Computed values

GePbSi3C4Sn (P1) by r2SCAN meta-GGA => electron effective mass m* 0.35 m_e